{"formula": "Re2AlGaSi2", "sg": "P2_1/m, No. 11", "case": "2 + 2 superlattice", "xc": "BLYP", "mean atomic volume [A^3/atom]": 14.5}
{"formula": "GaBiS", "sg": "C2/m, No. 12", "xc": "rev-vdW-DF2", "mean atomic volume [A^3/atom]": 27.0}